First-principles data

According to r²SCAN+rVV10//rev-vdW-DF2, the reaction CF3C(O)2CHC(CF3)O* → hfac* + O* on Rh(211) (hfac: hexafluoroacetylacetonate) (remark: not checked against measurements; the slab's lower magnetic state isn't used) has a reaction energy (each species adsorbed separately) of -0.70 eV.
At the RPBE//rev-vdW-DF2 level, Ir(CH2CHCH2)* → Ir(CH2CCH2)* + H* on Ir(111) (remark: this method puts whole depositions too far uphill) shows a reaction energy (each species adsorbed separately) of 0.82 eV.
According to r²SCAN+rVV10//rev-vdW-DF2, the reaction CH3CH* → CH3C* + H* on Al/Rh-terminated RhAl(110) (remark: not checked against measurements) has a reaction energy (each species adsorbed separately) of -0.22 eV.
At the rev-vdW-DF2 level, the surface reaction SiH3N(C(CH3)(NCH(CH3)2))(CH(CH3)2)(ads) → iPr-amd(ads) + SiH3(ads) on the Co/Si termination of CoSi(100) (iPr-amd: N,N'-diisopropylacetamidinate) (remark: not checked against measurements) shows a reaction energy (each species adsorbed separately) of -0.49 eV.
According to r²SCAN+rVV10//rev-vdW-DF2, AlH(CH3)2(ads) → AlH(CH3)(ads) + CH3(ads) on mixed-terminated (Al/Ir) IrAl(110) (remark: this method puts whole depositions too far uphill; a bond is so stretched that an adsorbate may be little more than its pieces) has a reaction energy (each species adsorbed separately) of -0.43 eV.
According to r²SCAN+rVV10//rev-vdW-DF2, the elementary step CH2CHC(O)CHC* + O* → CHCHC(O)CHC* + OH* on Ru(0001) (remark: not checked against measurements) has a reaction energy (each species adsorbed separately) of 0.53 eV.
According to optB88-vdW//rev-vdW-DF2, loss of one Cl atom from adsorbed Al(C2H5)2Cl to the surface, forming Al(C2H5)2* and Cl*, on Al-terminated Al3Ta(110) (remark: this method puts whole depositions too far uphill) has a reaction energy (each species adsorbed separately) of 0.46 eV.
At the ωB97M-V//r²SCAN+rVV10 level, the reaction O-H* + MoF6 → O-MoF5* + HF on methylated a-SiO2 (SiOCH model) with 2.8 Si-CH3 and 1.4 OH per nm² (A = 1.45 nm² per cell) (remark: not checked against measurements; one patch of a glass that a learned potential made; the slab may have a lower form) shows a reaction energy (from the separated reactants to the adsorbed products) of -0.54 eV, a reaction energy (from the separated reactants to the separated products) of -0.24 eV and a desorption energy of the gaseous product of 0.30 eV.
According to RPBE//rev-vdW-DF2, the dissociation of adsorbed CH3C(O)CHC(CH2)O into adsorbed CH3CCHC(CH2)O and O on the Ni/Si-terminated NiSi(111) surface (remark: not checked against measurements) has a reaction energy (each species adsorbed separately) of -0.58 eV.
According to rev-vdW-DF2, NH3* → NH2* + H* on Mo(110) already carrying 3.6 × 10¹⁴ Br adatoms/cm² (in-plane cell area 1.12 nm²) (remark: not checked against measurements) has a reaction energy (each species adsorbed separately) of -0.79 eV.
According to rev-vdW-DF2, the reaction Ti(N(CH3)2)4* → Ti(CH3NCH2)(N(CH3)2)3* + H* on Al-terminated γ-TiAl(110) (remark: this method puts whole depositions too far uphill) has a reaction energy (each species adsorbed separately) of -0.38 eV.
At the r²SCAN+rVV10//rev-vdW-DF2 level, the reaction Mo(NH2)I4* → Mo(HI)(NH)I3* on Mo/N-terminated β-Mo2N(001) (remark: this method puts whole depositions too far uphill; the program warned about an electronic state) shows a reaction energy (each species adsorbed separately) of 1.81 eV.